Simulation summary

With DFT (r2SCAN), we obtain for Y2Cu3Au [Fmmm] a width of hyperbolic range of 0.00 eV and a mean interband ε2 from 800 to 2500 nm of 41.
Calculations on BaSrNb₂O₆ [P4/mmm] with DFT (r2SCAN) yield a width of hyperbolic range of 0.00 eV and a mean interband ε2 from 800 to 2500 nm of 0.28.
With DFT (r2SCAN), we obtain for La₂PtIn [Cmcm] a width of hyperbolic range of 0.00 eV and a mean interband ε2 from 800 to 2500 nm of 38.
With DFT (r2SCAN), we obtain for LaAgAl [P6̄2m] a width of hyperbolic range of 0.00 eV and a mean interband ε2 from 800 to 2500 nm of 39.
Calculations on Sc3Cu [Pnma] with DFT (r2SCAN) yield a width of hyperbolic range of 0.00 eV and a mean interband ε2 from 800 to 2500 nm of 31.
With DFT (r2SCAN), we obtain for Mg₆AgIn₅ [Cmmm] a width of hyperbolic range of 0.00 eV and a mean interband ε2 from 800 to 2500 nm of 32.
With DFT (r2SCAN), we obtain for BaIrCuGa [R3m] a width of hyperbolic range of 0.00 eV and a mean interband ε2 from 800 to 2500 nm of 25.
With DFT (r2SCAN), we obtain for MnSnSb [Fmmm] a width of hyperbolic range of 0.00 eV and a mean interband ε2 from 800 to 2500 nm of 63.
With r2SCAN+rVV10, we obtain for PtSbSe4 [C2/m] a width of hyperbolic range of 0.00 eV and a mean interband ε2 from 800 to 2500 nm of 7.6.
Calculations on ScMgPd [I4mm] with DFT (r2SCAN) yield a width of hyperbolic range of 0.13 eV and a mean interband ε2 from 800 to 2500 nm of 40.
Calculations on La2Ir3AlSi4 [P-4m2] with DFT (r2SCAN) yield a width of hyperbolic range of 0.00 eV and a mean interband ε2 from 800 to 2500 nm of 33.
Calculations on YCuAg [P2₁/c] with DFT (r2SCAN) yield a width of hyperbolic range of 0.00 eV and a mean interband ε2 from 800 to 2500 nm of 45.
Calculations on La3Rh4Zn7 [C2/m] with DFT (r2SCAN) yield a width of hyperbolic range of 0.00 eV and a mean interband ε2 from 800 to 2500 nm of 46.
With DFT (r2SCAN), we obtain for Mg₅Ag₄ [I4/mmm] a width of hyperbolic range of 0.00 eV and a mean interband ε2 from 800 to 2500 nm of 22.
With DFT (r2SCAN), we obtain for La₇In₃ [Immm] a width of hyperbolic range of 0.00 eV and a mean interband ε2 from 800 to 2500 nm of 44.
With DFT (r2SCAN), we obtain for Sr₂Ni₄GeSb₃ [P4̄m2] a width of hyperbolic range of 0.00 eV and a mean interband ε2 from 800 to 2500 nm of 26.